Simulation summary

Task: estimate the HSE06 + spin-orbit coupling result for Bi2O2S (space group Pnnm).
Answer: undoped Seebeck coefficient (600 K) -623 μV/K

Task: estimate the HSE06 + spin-orbit coupling result for orthorhombic Ga2SnSe4 (space group Cccm).
Answer: undoped Seebeck coefficient (a, 900 K) -686 μV/K, undoped Seebeck coefficient (b, 900 K) 262 μV/K and undoped Seebeck coefficient (c, 900 K) 216 μV/K

Q: What does r2SCAN + spin-orbit coupling give for alpha-tin selenide (remark: The undoped crystal's own electrons and holes change the coefficient by 10 μV/K or more up to 10¹⁸ per cm³ at 900 K, and the second set's often at heavier doping and lower temperature too. Those values hang on the gap, and on giving electrons and holes the same relaxation time. r2SCAN usually makes a gap too narrow. HSE06 gives these bands a gap of 1.01 eV)?
A: The undoped Seebeck coefficient (b, 900 K) is -4 μV/K.

Task: estimate the r2SCAN + spin-orbit coupling result for AlSe (space group P63/mmc).
Answer: undoped Seebeck coefficient (900 K) -93 μV/K

Task: estimate the HSE06 + spin-orbit coupling result for rhombohedral CoAuS2 (space group R-3m).
Answer: undoped Seebeck coefficient (600 K) -166 μV/K

Q: What does r2SCAN + spin-orbit coupling give for monoclinic Nb2NiSe2S4 (space group C2/m) (remark: The undoped crystal's own electrons and holes change the coefficient by 10 μV/K or more up to 10²¹ per cm³ at 300 K, up to 10²¹ at 600 K and up to 10²¹ at 900 K, and the second set's often at heavier doping and lower temperature too. Those values, of which some even have their sign reversed, hang on the overlap, and on giving electrons and holes the same relaxation time. r2SCAN can close a real gap. HSE06 gives these bands no gap)?
A: The undoped Seebeck coefficient (third, 300 K) is 7 μV/K, the undoped Seebeck coefficient (third, 600 K) is -12 μV/K and the undoped Seebeck coefficient (third, 900 K) is -29 μV/K.

Q: What does r2SCAN + spin-orbit coupling give for tetragonal Ca3ZnON2 (space group P4/mmm) (remark: The undoped crystal's own electrons and holes change the coefficient by 10 μV/K or more up to 10¹⁹ per cm³ at 900 K, and the second set's often at heavier doping and lower temperature too. Those values hang on the gap, and on giving electrons and holes the same relaxation time. r2SCAN usually makes a gap too narrow. HSE06 gives these bands a gap of 1.47 eV)?
A: The undoped Seebeck coefficient (900 K) is 6 μV/K.

Q: What does r2SCAN + spin-orbit coupling give for ZrP2 (space group Pnma) (remark: The undoped crystal's own electrons and holes change the coefficient by 10 μV/K or more up to 10²¹ per cm³ at 300 K, up to 10²¹ at 600 K and up to 10²¹ at 900 K, and the second set's often at heavier doping and lower temperature too. Those values, of which some even have their sign reversed, hang on the overlap, and on giving electrons and holes the same relaxation time. r2SCAN can close a real gap. HSE06 gives these bands no gap)?
A: The undoped Seebeck coefficient (300 K) is -2 μV/K and the undoped Seebeck coefficient (600 K) is -8 μV/K.

Q: What does r2SCAN + spin-orbit coupling give for rhombohedral Hg4ZnTe5 (space group R3m) (remark: The undoped crystal's own electrons and holes change the coefficient by 10 μV/K or more up to 10¹⁹ per cm³ at 300 K, up to 10¹⁹ at 600 K and up to 10²⁰ at 900 K, and the second set's often at heavier doping and lower temperature too. Those values, of which some even have their sign reversed, hang on the overlap, and on giving electrons and holes the same relaxation time. r2SCAN can close a real gap)?
A: The undoped Seebeck coefficient (c, 300 K) is -97 μV/K, the undoped Seebeck coefficient (c, 600 K) is -107 μV/K and the undoped Seebeck coefficient (c, 900 K) is -95 μV/K.

Task: estimate the r2SCAN + spin-orbit coupling result for hexagonal NaBaP (space group P-62m).
Answer: undoped Seebeck coefficient (c, 600 K) -110 μV/K

Task: estimate the HSE06 + spin-orbit coupling result for orthorhombic red lead (space group Pbam).
Answer: undoped Seebeck coefficient (900 K) -8 μV/K

Task: estimate the HSE06 + spin-orbit coupling result for β-hafnium nitride iodide.
Answer: undoped Seebeck coefficient (a, 600 K) 241 μV/K and undoped Seebeck coefficient (c, 600 K) 735 μV/K

Task: estimate the HSE06 + spin-orbit coupling result for tetragonal hafnium silicon selenide (space group P4/nmm).
Answer: undoped Seebeck coefficient (600 K) -4 μV/K and undoped Seebeck coefficient (900 K) -2 μV/K

Task: estimate the r2SCAN + spin-orbit coupling result for Ca2CdAs2 (space group Cmc21).
Answer: undoped Seebeck coefficient (600 K) -431 μV/K

Q: What does r2SCAN + spin-orbit coupling give for tetragonal Ag3InAl2Se6 (space group I-4) (remark: The undoped crystal's own electrons and holes change the coefficient by 10 μV/K or more up to 10¹⁸ per cm³ at 900 K, and the second set's often at heavier doping and lower temperature too. Those values hang on the gap, and on giving electrons and holes the same relaxation time. r2SCAN usually makes a gap too narrow. HSE06 gives these bands a gap of 1.75 eV)?
A: The undoped Seebeck coefficient (600 K) is -863 μV/K.

Q: What does r2SCAN + spin-orbit coupling give for tetragonal CuAl3As2Se2 (space group P-4m2) (remark: The undoped crystal's own electrons and holes change the coefficient by 10 μV/K or more up to 10¹⁸ per cm³ at 900 K, and the second set's often at heavier doping and lower temperature too. Those values hang on the gap, and on giving electrons and holes the same relaxation time. r2SCAN usually makes a gap too narrow. HSE06 gives these bands a gap of 1.97 eV)?
A: The undoped Seebeck coefficient (a, 600 K) is -628 μV/K and the undoped Seebeck coefficient (c, 600 K) is -844 μV/K.

Task: estimate the r2SCAN + spin-orbit coupling result for monoclinic Bi2Te2S (space group P2_1/m) (remark: The undoped crystal's own electrons and holes change the coefficient by 10 μV/K or more up to 10¹⁹ per cm³ at 300 K, up to 10²⁰ at 600 K and up to 10²¹ at 900 K, and the second set's often at heavier doping and lower temperature too. Those values, of which some even have their sign reversed, hang on the gap, and on giving electrons and holes the same relaxation time. r2SCAN usually makes a gap too narrow. HSE06 gives these bands a gap of 0.18 eV).
Answer: undoped Seebeck coefficient (second, 300 K) -26 μV/K

Task: estimate the r2SCAN + spin-orbit coupling result for orthorhombic Ba2MgBiSb (space group Cmc2_1) (remark: The undoped crystal's own electrons and holes change the coefficient by 10 μV/K or more up to 10¹⁸ per cm³ at 900 K, and the second set's often at heavier doping and lower temperature too. Those values hang on the gap, and on giving electrons and holes the same relaxation time. r2SCAN usually makes a gap too narrow. HSE06 gives these bands a gap of 0.82 eV).
Answer: undoped Seebeck coefficient (c, 300 K) -322 μV/K

Q: What does HSE06 + spin-orbit coupling give for monoclinic LaY2In3Te6 (space group C2/m)?
A: The undoped Seebeck coefficient (best conducting, 300 K) is 50 μV/K, the undoped Seebeck coefficient (best conducting, 600 K) is 6 μV/K, the undoped Seebeck coefficient (best conducting, 900 K) is -6 μV/K and the undoped Seebeck coefficient (second, 900 K) is 14 μV/K.

Q: What does HSE06 + spin-orbit coupling give for Ba2ZnZrS5 (space group Cmc21)?
A: The undoped Seebeck coefficient (c, 900 K) is -432 μV/K.

Q: What does HSE06 + spin-orbit coupling give for paraelectric antimony sulfoiodide?
A: The undoped Seebeck coefficient (900 K) is -543 μV/K.

Task: estimate the r2SCAN + spin-orbit coupling result for beta-Zr2N2S (remark: The undoped crystal's own electrons and holes change the coefficient by 10 μV/K or more up to 10¹⁸ per cm³ at 900 K, and the second set's often at heavier doping and lower temperature too. Those values hang on the gap, and on giving electrons and holes the same relaxation time. r2SCAN usually makes a gap too narrow. HSE06 gives these bands a gap of 1.43 eV).
Answer: undoped Seebeck coefficient (900 K) -99 μV/K

Task: estimate the HSE06 + spin-orbit coupling result for orthorhombic ZrGeSe3S (space group Cmc2_1).
Answer: undoped Seebeck coefficient (600 K) 97 μV/K

Q: What does r2SCAN + spin-orbit coupling give for trigonal WMoS4 (space group P-3m1) (remark: The undoped crystal's own electrons and holes change the coefficient by 10 μV/K or more up to 10¹⁸ per cm³ at 900 K, and the second set's often at heavier doping and lower temperature too. Those values hang on the gap, and on giving electrons and holes the same relaxation time. r2SCAN usually makes a gap too narrow. HSE06 gives these bands a gap of 1.33 eV)?
A: The undoped Seebeck coefficient (c, 600 K) is 54 μV/K and the undoped Seebeck coefficient (c, 900 K) is 195 μV/K.

Q: What does r2SCAN + spin-orbit coupling give for hexagonal W7MoSe16 (space group P-6m2) (remark: The undoped crystal's own electrons and holes change the coefficient by 10 μV/K or more up to 10¹⁸ per cm³ at 900 K, and the second set's often at heavier doping and lower temperature too. Those values hang on the gap, and on giving electrons and holes the same relaxation time. r2SCAN usually makes a gap too narrow. HSE06 gives these bands a gap of 1.40 eV)?
A: The undoped Seebeck coefficient (600 K) is -95 μV/K and the undoped Seebeck coefficient (900 K) is -63 μV/K.

Q: What does HSE06 + spin-orbit coupling give for tetragonal Sr4BiNTe (space group I4mm)?
A: The undoped Seebeck coefficient (c, 900 K) is -16 μV/K.

Q: What does HSE06 + spin-orbit coupling give for hexagonal WNiP2 (space group P6_3/mmc)?
A: The undoped Seebeck coefficient (c, 300 K) is 9 μV/K and the undoped Seebeck coefficient (c, 600 K) is 17 μV/K.

Q: What does HSE06 + spin-orbit coupling give for guanajuatite (bismuth selenide)?
A: The undoped Seebeck coefficient (c, 600 K) is -256 μV/K and the undoped Seebeck coefficient (c, 900 K) is -168 μV/K.

Task: estimate the HSE06 + spin-orbit coupling result for monoclinic Ge3As2P (space group C2/m).
Answer: undoped Seebeck coefficient (600 K) -12 μV/K and undoped Seebeck coefficient (900 K) -37 μV/K

Q: What does HSE06 + spin-orbit coupling give for GaTe (space group R-3m)?
A: The undoped Seebeck coefficient (a, 300 K) is -586 μV/K and the undoped Seebeck coefficient (c, 300 K) is 499 μV/K.

Q: What does HSE06 + spin-orbit coupling give for 1T-PtS2 (space group P-3m1)?
A: The undoped Seebeck coefficient (c, 600 K) is -174 μV/K.

Task: estimate the r2SCAN + spin-orbit coupling result for monoclinic Pb2Te3 (space group C2/c) (remark: The undoped crystal's own electrons and holes change the coefficient by 10 μV/K or more up to 10¹⁸ per cm³ at 300 K, up to 10¹⁹ at 600 K and up to 10²⁰ at 900 K, and the second set's often at heavier doping and lower temperature too. Those values hang on the gap, and on giving electrons and holes the same relaxation time. r2SCAN usually makes a gap too narrow. HSE06 gives these bands a gap of 0.42 eV).
Answer: undoped Seebeck coefficient (900 K) 8 μV/K